Compound, Case, Method, Remark, Quadrupole interaction constant C_Q of the ⁷¹Ga nucleus [MHz], η (EFG)
amorphous InGaZnO4 cooled from the melt at 270 K/ps, "Ga atom (bonded to 5 O at 1.86 to 2.19 Å), defect-free quenched configuration #2", DFT-r2SCAN, such values missed their lab check; a learned potential made the glass, 20.1, 0.71